Crystal; Theory; Remark; Log10 of the desorption rate constant in s⁻¹ (200 °C); Log10 of the desorption rate constant in s⁻¹ (300 °C); Log10 of the desorption rate constant in s⁻¹ (400 °C)
NO adsorbed on θ-CuAl₂(101) (Al/Cu-terminated); detailed balance with unit sticking on r2SCAN+rVV10//rev-vdW-DF2; the same calculation in rev-vdW-DF2 missed its lab check on binding energies; -15.2; -9.6; -5.7